Simulation summary

We ran DFT-LDA on rhombohedral AgMg (R-3m, rhombohedral) and found that its a is 2.982 angstrom, its lattice parameter c is 13.54 angstrom, its ρ is 6.315 g/cm³, its average distance from each atom to its closest neighbor is 2.839 angstrom and its shortest interatomic distance is 2.839 angstrom. Experiment gives AgMg (beta', Pm-3m) a density of 6.07 g/cm³ (single crystal, 200 K).